DFT results

DFT-PBEsol gives a La-on-Ba substitution in tetragonal Ag6 Ba1 P2 (No. 123) (site fraction 1/4) a density of states within about 0.4 eV of the Fermi level of 0.329 states/eV per atom. DFT-r2SCAN predicts that a Ni-on-Cu substitution (site 3 of 3) in orthorhombic Al1 Cu4 Ti3 (No. 25) (site fraction 1/16) has a density of states within about 0.4 eV of the Fermi level of 0.652 states/eV per atom. DFT-PBEsol gives YNiAl3 (Pnma) a density of states within about 0.4 eV of the Fermi level of 0.449 states/eV per atom. DFT (LDA) gives monoclinic In2 O4 Pb1 (No. 12) a density of states within about 0.4 eV of the Fermi level of 0.173 states/eV per atom.